TlH2PO3 (Pna21) by DFT (r2SCAN) → ν of the strongest IR band 2796 1/cm, intensity of the strongest IR band 1842 km/mol, sum of IR intensities 7161 km/mol, highest longitudinal-optic (LO) polar mode frequency 2852 1/cm
β-VO(PO4) by DFT (r2SCAN) → ν of the strongest IR band 999 1/cm, intensity of the strongest IR band 2649 km/mol, sum of IR intensities 9996 km/mol, highest longitudinal-optic (LO) polar mode frequency 1199 1/cm
N2 S1 Th2 (P-3m1) by DFT (r2SCAN) → ν of the strongest IR band 365 1/cm, intensity of the strongest IR band 4693 km/mol, sum of IR intensities 7705 km/mol, highest longitudinal-optic (LO) polar mode frequency 609 1/cm
Bi3 Ga1 S6 (Cmc21) by r²SCAN+rVV10 and r²SCAN → ν of the strongest IR band 175 1/cm, intensity of the strongest IR band 1291 km/mol, sum of IR intensities 8104 km/mol, highest longitudinal-optic (LO) polar mode frequency 373 1/cm
Bi2 Se3 (P21/m) by r²SCAN+rVV10 and r²SCAN → ν of the strongest IR band 77 1/cm, intensity of the strongest IR band 930 km/mol, sum of IR intensities 2238 km/mol, highest longitudinal-optic (LO) polar mode frequency 187 1/cm
Ba1 F6 Si1 (R-3m) by DFT (r2SCAN) → ν of the strongest IR band 703 1/cm, intensity of the strongest IR band 1310 km/mol, sum of IR intensities 2616 km/mol, highest longitudinal-optic (LO) polar mode frequency 823 1/cm
Al2 O4 Sr1 (Ama2) by DFT (r2SCAN) → ν of the strongest IR band 810 1/cm, intensity of the strongest IR band 648 km/mol, sum of IR intensities 4141 km/mol, highest longitudinal-optic (LO) polar mode frequency 949 1/cm
KLaO2 (R-3m) by DFT (r2SCAN) → ν of the strongest IR band 201 1/cm, intensity of the strongest IR band 2175 km/mol, sum of IR intensities 2727 km/mol, highest longitudinal-optic (LO) polar mode frequency 490 1/cm
H1 O5 S1 Sm1 (P21/c) by DFT (r2SCAN) → ν of the strongest IR band 1152 1/cm, intensity of the strongest IR band 869 km/mol, sum of IR intensities 5484 km/mol, highest longitudinal-optic (LO) polar mode frequency 3683 1/cm
Cr3(PO4)2 (P21/c) by r²SCAN+U and PBEsol+U → ν of the strongest IR band 954 1/cm, intensity of the strongest IR band 2028 km/mol, sum of IR intensities 8407 km/mol, highest longitudinal-optic (LO) polar mode frequency 1189 1/cm
Ga2SiSe (I-42d) by DFT (r2SCAN) → ν of the strongest IR band 188 1/cm, intensity of the strongest IR band 270 km/mol, sum of IR intensities 784 km/mol, highest longitudinal-optic (LO) polar mode frequency 416 1/cm
S5 Sm2 Sn1 (Pbam) by DFT (r2SCAN) → ν of the strongest IR band 207 1/cm, intensity of the strongest IR band 1195 km/mol, sum of IR intensities 4290 km/mol, highest longitudinal-optic (LO) polar mode frequency 343 1/cm
O9 V3 Zr1 (Cc) by r²SCAN+U and HSE06 → ν of the strongest IR band 746 1/cm, intensity of the strongest IR band 2589 km/mol, sum of IR intensities 24575 km/mol, highest longitudinal-optic (LO) polar mode frequency 1018 1/cm
Se1 Sr4 Te3 (P2/c) by r²SCAN+rVV10 and r²SCAN → ν of the strongest IR band 120 1/cm, intensity of the strongest IR band 241 km/mol, sum of IR intensities 1340 km/mol, highest longitudinal-optic (LO) polar mode frequency 178 1/cm
Ca6 N2 Te3 (R-3c) by r²SCAN+rVV10 and r²SCAN → ν of the strongest IR band 324 1/cm, intensity of the strongest IR band 2491 km/mol, sum of IR intensities 7950 km/mol, highest longitudinal-optic (LO) polar mode frequency 526 1/cm
Cs1 S2 Tm1 (P63/mmc) by r²SCAN+rVV10 and r²SCAN → ν of the strongest IR band 179 1/cm, intensity of the strongest IR band 1048 km/mol, sum of IR intensities 1377 km/mol, highest longitudinal-optic (LO) polar mode frequency 298 1/cm
MgAl2Te4 (I-42m) by r²SCAN+rVV10 and r²SCAN → ν of the strongest IR band 271 1/cm, intensity of the strongest IR band 1448 km/mol, sum of IR intensities 2028 km/mol, highest longitudinal-optic (LO) polar mode frequency 372 1/cm
O10 Sn3 Sr4 (I4/mmm) by DFT (r2SCAN) → ν of the strongest IR band 248 1/cm, intensity of the strongest IR band 2782 km/mol, sum of IR intensities 12175 km/mol, highest longitudinal-optic (LO) polar mode frequency 783 1/cm
As1 Rh1 S1 (Pca21) by DFT (r2SCAN) → ν of the strongest IR band 254 1/cm, intensity of the strongest IR band 149 km/mol, sum of IR intensities 599 km/mol, highest longitudinal-optic (LO) polar mode frequency 386 1/cm
Sr(BF4)2 (P-3m1) by r²SCAN+rVV10 and r²SCAN → ν of the strongest IR band 993 1/cm, intensity of the strongest IR band 3018 km/mol, sum of IR intensities 4739 km/mol, highest longitudinal-optic (LO) polar mode frequency 1248 1/cm
K1 O8 V3 (P21/m) by DFT (r2SCAN) → ν of the strongest IR band 497 1/cm, intensity of the strongest IR band 2361 km/mol, sum of IR intensities 12574 km/mol, highest longitudinal-optic (LO) polar mode frequency 1074 1/cm
La1 O2 S1 Sc1 (P4mm) by DFT (r2SCAN) → ν of the strongest IR band 336 1/cm, intensity of the strongest IR band 2496 km/mol, sum of IR intensities 4538 km/mol, highest longitudinal-optic (LO) polar mode frequency 579 1/cm
Mg1 O10 P2 V2 (C2/m) by r²SCAN+U and HSE06 → ν of the strongest IR band 932 1/cm, intensity of the strongest IR band 2859 km/mol, sum of IR intensities 13471 km/mol, highest longitudinal-optic (LO) polar mode frequency 1295 1/cm
Ba3Zr2TiO9 (P-3m1) by DFT (r2SCAN) → ν of the strongest IR band 123 1/cm, intensity of the strongest IR band 5735 km/mol, sum of IR intensities 23932 km/mol, highest longitudinal-optic (LO) polar mode frequency 786 1/cm
Ruddlesden-Popper Sr2ZrO4 by DFT (r2SCAN) → ν of the strongest IR band 593 1/cm, intensity of the strongest IR band 2148 km/mol, sum of IR intensities 7372 km/mol, highest longitudinal-optic (LO) polar mode frequency 738 1/cm
Ba4OCl6 (P63mc) by r²SCAN+rVV10 and r²SCAN → ν of the strongest IR band 339 1/cm, intensity of the strongest IR band 740 km/mol, sum of IR intensities 2588 km/mol, highest longitudinal-optic (LO) polar mode frequency 374 1/cm
Cs2 Se3 Zr1 (Cmcm) by r²SCAN+rVV10 and r²SCAN → ν of the strongest IR band 169 1/cm, intensity of the strongest IR band 702 km/mol, sum of IR intensities 1169 km/mol, highest longitudinal-optic (LO) polar mode frequency 308 1/cm
Cu1 Dy1 S2 (Pnma) by DFT (r2SCAN) → ν of the strongest IR band 194 1/cm, intensity of the strongest IR band 524 km/mol, sum of IR intensities 1472 km/mol, highest longitudinal-optic (LO) polar mode frequency 369 1/cm
Ca1 O2 (C2/c) by DFT (r2SCAN) → ν of the strongest IR band 314 1/cm, intensity of the strongest IR band 317 km/mol, sum of IR intensities 969 km/mol, highest longitudinal-optic (LO) polar mode frequency 504 1/cm
TbInO3 (P63cm) by DFT (r2SCAN) → ν of the strongest IR band 278 1/cm, intensity of the strongest IR band 1634 km/mol, sum of IR intensities 3438 km/mol, highest longitudinal-optic (LO) polar mode frequency 645 1/cm
NaSi2O4(OH)·H2O (Fdd2) by DFT (r2SCAN) → ν of the strongest IR band 2549 1/cm, intensity of the strongest IR band 2721 km/mol, sum of IR intensities 12468 km/mol, highest longitudinal-optic (LO) polar mode frequency 3675 1/cm
MgSeF6 (P21/c) by DFT (r2SCAN) → ν of the strongest IR band 323 1/cm, intensity of the strongest IR band 1028 km/mol, sum of IR intensities 3896 km/mol, highest longitudinal-optic (LO) polar mode frequency 602 1/cm